Calculated properties

Crystal, Symmetry, Functional, Polycrystalline shear modulus in the Voigt-Reuss-Hill approximation [GPa], Hill Young's modulus E_H [GPa], Poisson's ratio (Hill), Longitudinal acoustic velocity (polycrystalline average) [km/s], S-wave velocity of the polycrystalline material [km/s], Elastic Debye temperature θ_D [K]
ZrGeO4, P4/nbm, rigid-ion Morse (force field), 94.47, 253.0, 0.339, 7.989, 3.944, 604.2